Computed values

compound & symmetry & system & theory & computed band gap [eV] & experiment \\
\hline
Mg2Hf2Sc & I4/mmm & - & hybrid DFT (HSE06) & 0.0 & - \\
Nb₂TaW₆ & C2/m & - & PBEsol+DMFT & 0.0 & - \\
Nb₆NiBi₂ & P6̄2m & constrained to the Mn₆NiBi₂ lattice & r2SCAN+rVV10 & 0.0 & - \\
MgBrI & P6₃mc & pressurized to 4 GPa & r2SCAN+D3(BJ) & 4.0 & - \\
karrooite (MgTi2O5) & Cmcm & - & SG4 & 2.8 & band gap 3.6 eV (298 K) \\
SrAu₂SnSe₄ & I222 & pressurized to 4 GPa & hybrid DFT (HSE06) & 0.9 & - \\
hafnium triselenide (HfSe₃) & P2₁/m & under biaxial strain of -3% in the (001) plane & r2SCAN+D3(BJ) & 0.0 & unstrained HfSe3 (ZrSe3 type, P21/m): optical gap 1.02 eV (diffuse reflectance spectroscopy) \\
In₂NBi & P4/nmm & constrained to the La₂NBi lattice & hybrid DFT (HSE06) & 0.0 & - \\
Ba₂UMnS₆ & Fm3̄m & [110] axis strained by +1.5%, remaining dimensions unchanged & hybrid DFT (HSE06) & 1.3 & - \\
TiVO₄ & I4₁md & +1% uniaxial strain parallel to [100] & MGGAC & 0.0 & - \\
Pd₆Te & R3̄m & - & DFT (r2SCAN) & 0.0 & - \\
anti-Ruddlesden–Popper Ca₄As₂O & - & under biaxial strain of +1.5% in the (100) plane & hybrid DFT (HSE06) & 2.0 & - \\